{"formula": "C", "sg": "Fd-3m", "case": "Na on C's site, charge 0, spin 3/2, about Td symmetry, nucleus: C with 4 C at 1.52 to 1.55 Å, 2.28 Å from the atom with the most spin, mean of 12 alike", "xc": "PBEsol on HSE06 geometries", "isotropic HFCC for ¹³C [MHz]": 11.3, "dipolar ¹³C hyperfine coupling constant T (A∥ = a_iso + 2T) [MHz]": 1.57, "Voronoi atomic spin population ρ [electrons]": 0.037}
{"formula": "4H-SiC", "case": "substitutional boron impurity at the silicon site neighboring a substitutional magnesium impurity at the silicon site, 4H polytype, charge 0, spin 3/2, on the quasi-cubic site of Si and the quasi-cubic site of Si, about C1 symmetry, nucleus: C with 3 Si at 1.85 to 1.87 Å and 1 Mg at 2.15 Å, 3.63 Å from the atom with the most spin", "xc": "PBEsol on HSE06 geometries", "remark": "the ground state is unsure", "isotropic HFCC for ¹³C [MHz]": 6.50, "dipolar ¹³C hyperfine coupling constant T (A∥ = a_iso + 2T) [MHz]": 8.31, "Voronoi atomic spin population ρ [electrons]": 0.283}